Computed values

At the r²SCAN level, a Ga atom (bonded to 4 O; 3.32 Å from the defect) at an O vacancy (charge +2; the missing O was bonded to 1 In, 2 Ga and 1 Zn; nearest metals In at 2.4 Å, Ga at 2.5 Å, Zn at 2.5 Å, Ga at 2.7 Å and Ga at 3.3 Å) in low-density non-crystalline InGaZnO4 (mass density 5.53 g/cm³) (remark: such values missed their lab check; a learned potential made the glass) shows a ⁷¹Ga quadrupolar coupling constant C_Q of -15.0 MHz and a ηQ of 0.60.